{"compound": "AcLiI₄", "space_group": "#12", "method": "HSE06", "calculated band gap [eV]": 3.31}